Simulation summary

| formula | space group | case | functional | result |
|---|---|---|---|---|
| AgCuNiSn | Pmn2<sub>1</sub>, no. 31 | (100) slab, slab thickness = 8.9 Å | PBE | work function 4.40 eV |
| ordered W<sub>0.8</sub>Mo<sub>0.2</sub> | C2/m, no. 12 | (100) slab, slab thickness = 12.9 Å | PBEsol | density of states within about 0.2 eV of the Fermi level 0.712 states/eV per atom |